Simulation summary

La2Rh3AuGa4 (space group P-4m2), neutral Rh vacancy (4-fold site), 30-atom cell by LDA => density of states within about 0.4 eV of the Fermi level 0.700 states/eV per atom
C3Hf2Mo2 (space group P-1, #2) by r2SCAN+SOC => density of states within about 0.4 eV of the Fermi level 0.389 states/eV per atom
AsP2Ta3 (space group P-6m2, #187), Bi substitutional on P, 1 in 8 by PBEsol => density of states within about 0.4 eV of the Fermi level 0.213 states/eV per atom
SrCaZn2Si2 (space group P-3m1), neutral Si interstitial, 24-atom cell by r2SCAN+SOC => density of states within about 0.4 eV of the Fermi level 0.312 states/eV per atom
CuPd14Pt (space group Amm2, #38), neutral Pt-on-Pd antisite defect (site 3 of 7), 48-atom cell by PBEsol => density of states within about 0.4 eV of the Fermi level 1.621 states/eV per atom
infinite-layer CuO2Sr, Se substitutional on Cu, 1 in 8 by r2SCAN+rVV10 => density of states within about 0.4 eV of the Fermi level 0.221 states/eV per atom
Mg2Ag3In (space group Cmmm) by PBEsol => density of states within about 0.4 eV of the Fermi level 0.222 states/eV per atom
AlAu3Y4 (space group Pmm2, #25) by OFR2 => density of states within about 0.4 eV of the Fermi level 0.833 states/eV per atom
Ca3YAu4 (space group Im-3m), neutral Au-on-Ca antisite, 32-atom cell by r²SCAN => density of states within about 0.4 eV of the Fermi level 0.595 states/eV per atom
HfSe3 (space group P21/m, #11), Rh substitutional on Se (site 1 of 3), 1 in 24 by rVV10 => density of states within about 0.4 eV of the Fermi level 0.315 states/eV per atom
P2Pd4Y (space group P42/mnm, #136), neutral Pd-on-P antisite defect, 28-atom cell by PBEsol => density of states within about 0.4 eV of the Fermi level 0.568 states/eV per atom
SiSn (space group Fmmm), neutral Sn vacancy, 32-atom cell by r2SCAN+D3(BJ)+SOC => density of states within about 0.4 eV of the Fermi level 0.201 states/eV per atom